Computed values

With PBEsol, we obtain for Ta7Co in I4/mmm a transverse sound velocity v_t of the polycrystalline aggregate of 2.134 km/s and a Θ_D (elastic) of 279.2 K.

Calculations on Ir3CuAl4 in I4/mmm, no. 139 (I4/mmm order with 50% unlike pairs) with SevenNet-l3i5 (machine-learned potential) yield a transverse sound velocity v_t of the polycrystalline aggregate of 1.639 km/s and a Θ_D (elastic) of 231.6 K.

With r2SCAN, we obtain for Cs2PdO2 in Immm, no. 71 (on the lattice of Rb2PdO2) a transverse sound velocity v_t of the polycrystalline aggregate of 2.337 km/s and a Θ_D (elastic) of 297.7 K.